formula & case & method & remark & result \\
\hline
free-standing ZrO$_{2}$ slab (parent phase: polar orthorhombic Pca21, orientation: (100), cation layers: 4) & c-axis polarization, 2 H$_{2}$O added to each side of the slab, in-plane cell area 26 Å² & HSE06 on r²SCAN+rVV10 geometries & the same calculation in r2SCAN+rVV10 missed its lab check & surface energy (mean of both faces, relative to the crystal and free H2O at 0 K) -0.01 J/m²; energy change from the bare film (per H2O taken up, negative if favorable) -1.418 eV \\
free-standing (001) slab of monoclinic (P21/c) Hf$_{0.5}$Zr$_{0.5}$O$_{2}$ with 6 cation layers & alternating Hf/Zr planes, 1 extra O in peroxide form per face per 27 Å² cell & LDA on r²SCAN+rVV10 geometries & not checked against measurements & surface energy (mean of both faces, relative to the crystal and free O2 at 0 K) 1.67 J/m²; energy relative to the bulk monoclinic (P21/c) phase and free O2 at 0 K 463.6 meV per cation; energy of the crystal that it was cut from relative to the bulk monoclinic (P21/c) phase 0.3 meV per cation; energy change from the bare film (per O added as a peroxide, taking up O2, negative if favorable) -0.385 eV; magnitude of the difference between its faces' vacuum levels 0.31 eV \\
freestanding (101)-oriented tetragonal HfO$_{2}$ (P42/nmc) thin film with a thickness of 5 cation layers & indexed in a 3.6 × 3.6 × 5.2 Å basis, double-sided replacement of oxygen with NH, 2 per side per 45 Å² cell & LDA on r²SCAN+rVV10 geometries & not checked against measurements; it may have no barrier to the lower form; only metastable & surface energy (mean of both faces, relative to the crystal and free NH3 and H2O at 0 K) 2.12 J/m²; energy relative to the bulk monoclinic (P21/c) phase and free NH3 and H2O at 0 K 707.0 meV per cation; energy change from the bare film (per O replaced by NH, taking up NH3 and giving off H2O, negative if favorable) 0.901 eV \\